Computed values

Y2SSe2 (space group Immm), (010) face, 8.4 Å slab
functional: PBEsol
calculated band gap: 1.23 eV

Ba6NiAu (space group P-31c)
functional: r2SCAN
volume: 51.0 Å³ per atom

SrLaAgIn, (110)-oriented film, approx. thickness 8 Å, Ga instead of the outermost In
functional: optB86b-vdW
density of states within about 0.2 eV of the Fermi level: 0.812 states/eV per atom

Mg6Ga2N (space group Fm-3m), (111) face, 19.8 Å slab
functional: r2SCAN+D3(BJ)+SOC
remark: doubtful: it includes the strain energy of another functional's geometry
surface energy: 0.95 J/m²

palladium(II) sulfide (space group P-3m1), neutral point defect V_S, 36-atom supercell at +2% equibiaxial strain parallel to (0001), Pd-rich growth conditions
functional: MACE-MPA-0 (machine-learned potential)
defect formation energy: -0.90 eV

Cu3Sn (space group I4/mmm), point defect Ni_Cu (site 2 of 2), 1 out of 24
functional: r2SCAN+rVV10
density of states within about 0.4 eV of the Fermi level: 0.246 states/eV per atom

ordered As2S1.5Te1.5 (space group Cm), two-dimensional crystal, 1 layer thick
functional: HSE06@PBE
remark: doubtful
ionization potential: 6.20 eV

CaYAuAg (space group F-43m), (110) face, 10.1 Å slab
functional: PBEsol
density of states within about 0.2 eV of the Fermi level: 0.757 states/eV per atom